{"compound": "Nb6Ni7", "space_group": "R-3m", "system": "(10-11) surface, 8.2 Å film", "method": "PBEsol", "workfunction [eV]": 4.2}
{"compound": "intermetallic TiNiCu2", "system": "(010) thin film, with a thickness of about 8 Å, orientation given in the ordered crystal's own axes", "method": "PBEsol", "workfunction [eV]": 4.2}
{"compound": "lithium indium fluoride (LiInF3)", "system": "(001) thin film, ca. 13 Å thick, in the ordered crystal's own setting, outermost In sites occupied by Ga", "method": "PBEsol", "workfunction [eV]": 5.5}
{"compound": "tetragonal intermetallic Sc3Ru2Pt", "space_group": "P4/mmm", "system": "(101) surface plane, 12.2 Å thick", "method": "HSE06", "workfunction [eV]": 3.3}
{"compound": "hexagonal scandium zirconium oxide (Sc2ZrO)", "space_group": "P63/mmc", "system": "(10-10) surface plane, 5.4 Å thick", "method": "r²SCAN+D3(BJ)", "workfunction [eV]": 3.2}
{"compound": "B2 IrSc", "system": "(110) surface plane, 6.8 Å thick", "method": "rVV10", "workfunction [eV]": 4.5}
{"compound": "Sc5Ir4In", "space_group": "P4/mmm", "system": "(110) surface, 4.4 Å film", "method": "HSE06", "workfunction [eV]": 3.8}
{"compound": "cubic francium niobium bromide (Fr2NbBr6)", "space_group": "Fm-3m", "system": "(110) surface plane, 7.6 Å thick", "method": "PBEsol", "workfunction [eV]": 4.2}
{"compound": "NiTa2S6", "system": "neutral S vacancy (next to 1 Ni and 2 Ta) in a sheet, 27-atom cell", "method": "r²SCAN", "workfunction [eV]": 5.7}
{"compound": "rhombohedral platinum palladium germanide (Pt2PdGe4)", "space_group": "R-3m", "system": "(11-20) surface plane, 9.9 Å thick", "method": "r²SCAN", "workfunction [eV]": 4.7}
{"compound": "U2N2Te", "space_group": "I4/mmm", "system": "(101) surface, 3.7 Å film", "method": "PBEsol+SOC", "workfunction [eV]": 2.6}
{"compound": "monoclinic ordered InP0.5Sb0.5", "space_group": "P21/m", "system": "(001) surface plane, 10.8 Å thick", "method": "MS0", "workfunction [eV]": 4.1}
{"compound": "ThSe", "space_group": "Pm-3m", "system": "(110) surface, 10.2 Å film", "method": "HSE06", "workfunction [eV]": 2.2}
{"compound": "orthorhombic calcium niobium bismuth oxide (CaNbBi2O8)", "space_group": "Cmmm", "system": "(010) surface plane, 7.1 Å thick", "method": "PBEsol", "workfunction [eV]": 6.2}
{"compound": "Ca2Pt2Pd2P3", "space_group": "I-4m2", "system": "(100) surface, 6.1 Å film", "method": "HSE06", "workfunction [eV]": 4.2}
{"compound": "CsCl-type uranium monoarsenide", "system": "(110) surface plane, 14.6 Å thick", "method": "LDA", "workfunction [eV]": 3.7}